clean (110) surface of NiAl, surface Ni atom (bonded to 6 Al and 4 Ni, and to C of the adsorbate; level with the adsorbate-free surface's top heavy atom) beside adsorbed MgCp2 (with a ligand detached from its metal), at a coverage of 1.08/nm² / RPBE ΔSCF on r²SCAN+rVV10 geometries (remark: its lab check passed, but had no case like this; partly dissociated, with a bond stretched by over 18%) / core-level Ni 2p3/2 binding energy (from the Fermi level, calibrated to one measured line) 852.73 eV / core-level Ni 2p3/2 binding-energy shift (relative to the substrate's own line) -0.14 eV
bare (010) surface of NiSi (space group Pnma, b < a and b < c), surface Ni atom (bonded to H and 5 Si, and to Si of the adsorbate; 0.2 Å above the adsorbate-free surface's top heavy atom) beside intact adsorbed SiH2(NEt2)2, at a coverage of 0.44/nm² / r²SCAN ΔSCF on r²SCAN+rVV10 geometries (remark: its lab check passed, but had no case like this; the thin slab distorts; the surface is metastable, as it has a lower form; its calibration, in a metal, may not carry over) / core-level Ni 2p3/2 binding energy (from the Fermi level, calibrated to one measured line) 853.20 eV